Calculated properties

Formula; Symmetry; Case; Functional; Remark; k_L (T = 200 K) [W/m·K]; k_L (T = 400 K) [W/m·K]; k_L (T = 600 K) [W/m·K]
cubic BP; -; interstitial C atom (C_{i}), neutral charge state, defect density 1×10²⁰ cm⁻³; r2SCAN + T-matrix and Boltzmann transport; this method missed its lab check; 208; 107; 78.5
zinc-blende InAs; F-43m; interstitial Zn, charge +2, no free-carrier scattering, 1e20 defects/cm³; r2SCAN + T-matrix and Boltzmann transport; "this method missed its lab check on dopants that give free carriers; the defect's scattering is probably a little low; the host's gap nearly or wholly closes in this functional"; 21.0; 11.4; 7.63
α-Ga2O3; -; interstitial Al atom (Al_{i}), charge state +3, free-carrier scattering neglected, defect concentration 1 × 10²⁰ cm⁻³, directionally averaged; r2SCAN + T-matrix and Boltzmann transport; "this method missed its lab check on dopants that give free carriers; the defect's scattering is probably a little low"; 18.0; 9.40; 6.55
wurtzite InN; -; substitutional B impurity at the In site (B_{In}), charge +1, 1 unpaired electron, B relaxed off-site, free carriers not scattering phonons, 1e20 cm⁻³ defects, average over directions; r2SCAN + T-matrix and Boltzmann transport; "this method missed its lab check on dopants that give free carriers; the defect's scattering is probably a little low; leaves out scattering by the defect's spin or reorientation"; 61.4; 36.3; 26.5
α-Al2O3; R-3c; V on Al's site, neutral, 2 unpaired electrons, 1e20 defects/cm³, averaged over directions; PBEsol (partly with r2SCAN force constants) + T-matrix and Boltzmann transport; "the same calculation in r2SCAN missed its lab check; leaves out scattering by the defect's spin or reorientation; sensitive to a small gap between the defect's levels"; 59.4; 23.4; 15.2
bromellite (BeO); -; interstitial As atom (As_{i}), charge state +3, free-carrier scattering neglected, defect concentration 1 × 10²⁰ cm⁻³, directionally averaged; PBEsol (partly with r2SCAN force constants) + T-matrix and Boltzmann transport; "the same calculation in r2SCAN missed its lab check on dopants that give free carriers; the defect's scattering is probably a little low"; 123; 84.9; 68.1
diamond-cubic Ge; Fd-3m; substitutional Na (Na_{Ge}), q = -3, Na relaxed off-site to a vacancy–interstitial-like geometry, no electron–phonon scattering, defect density 1e20 cm⁻³; r2SCAN + T-matrix and Boltzmann transport; "this method missed its lab check on dopants that give free carriers; rough, as an atom is too loosely held to be harmonic"; 31.5; 20.0; 15.0
zincblende AlP; F-43m; substitutional La impurity at the Al site (La_{Al}), neutral charge state, defect density 1×10²⁰ cm⁻³; r2SCAN + T-matrix and Boltzmann transport; this method missed its lab check; 47.1; 31.5; 23.6
zincite (ZnO); -; substitutional Pt impurity at the Zn site (Pt_{Zn}), charge -1, 1 unpaired electron, Pt relaxed off-site, free carriers not scattering phonons, 1e20 cm⁻³ defects, average over directions; PBEsol (partly with r2SCAN force constants) + T-matrix and Boltzmann transport; "the same calculation in r2SCAN missed its lab check on dopants that give free carriers; the defect's scattering is probably a little low; leaves out scattering by the defect's spin or reorientation"; 25.0; 15.5; 11.1
rocksalt MgO; -; substitutional Re impurity at the Mg site (Re_{Mg}), q = -1, n_def = 1 × 10²⁰ cm⁻³, no scattering by free carriers; HSE06 (partly with r2SCAN force constants) + T-matrix and Boltzmann transport; "the same calculation in r2SCAN missed its lab check on dopants that give free carriers; the defect's scattering is probably a little low"; 44.0; 26.7; 18.5
monoclinic HfO2; -; substitutional As impurity at the O site (As_{O}), threefold-coordinated O site, charge state +1, As relaxed off-site into an interstitial–vacancy-like configuration, free-carrier scattering neglected, defect concentration 1×10²⁰ cm⁻³, directionally averaged; PBEsol (partly with r2SCAN force constants) + T-matrix and Boltzmann transport; "the same calculation in r2SCAN missed its lab check on dopants that give free carriers; the defect's scattering is probably a little low; the host's anharmonic force constants fit less well than usual"; 12.5; 7.19; 5.25
bixbyite In2O3; Ia-3; B on In's site, C2-symmetric In site, charge +3, 1 unpaired electron, B relaxed off the site, no free-carrier scattering, 1e20 defects/cm³; PBEsol (partly with r2SCAN force constants) + T-matrix and Boltzmann transport; "the same calculation in r2SCAN missed its lab check on dopants that give free carriers; the defect's scattering is probably a little low; leaves out scattering by the defect's spin or reorientation; rough, as an atom is too loosely held to be harmonic"; 12.4; 6.79; 4.94
wurtzite GaN; P63mc; substitutional Cr impurity at the Ga site (Cr_{Ga}), neutral charge state, spin moment 3 μ_B, defect density 1×10²⁰ cm⁻³, orientationally averaged; PBEsol (partly with r2SCAN force constants) + T-matrix and Boltzmann transport; "the same calculation in r2SCAN missed its lab check; leaves out scattering by the defect's spin or reorientation; from a small supercell, whose images affect the defect strongly; the force constants are rough; sensitive to a small gap between the defect's levels"; 134; 83.9; 61.2
sphalerite ZnTe; -; zinc vacancies, q = -2, n_def = 1 × 10²⁰ cm⁻³, no scattering by free carriers; HSE06 (partly with r2SCAN force constants) + T-matrix and Boltzmann transport; "the same calculation in r2SCAN missed its lab check on dopants that give free carriers; the defect's scattering is probably a little low; a lower structure may have been missed; this charge state may not be the stable one"; 11.8; 7.19; 5.09
diamond cubic Si; -; substitutional Br (Br_{Si}), q = +2, S = 1/2, n_def = 1 × 10²⁰ cm⁻³, no scattering by free electrons or holes; r2SCAN + T-matrix and Boltzmann transport; "this method missed its lab check on dopants that give free carriers; leaves out scattering by the defect's spin or reorientation; rough, as an atom is too loosely held to be harmonic"; 73.7; 45.6; 33.9
4H-SiC; P63mc; substitutional Na impurity at the C site (Na_{C}), 4H, Na on the C(h) site, off-center (interstitial–vacancy-like), q = +2, 1 unpaired electron, 1×10²⁰ cm⁻³, no free-carrier scattering, direction-averaged; HSE06 (partly with r2SCAN force constants) + T-matrix and Boltzmann transport; "the same calculation in r2SCAN missed its lab check on dopants that give free carriers; the defect's scattering is probably a little low; leaves out scattering by the defect's spin or reorientation; may not be converged in the phonon mesh; from a small supercell, whose images affect the defect strongly; rough, as a distortion around the defect is nearly unstable"; 201; 113; 84.3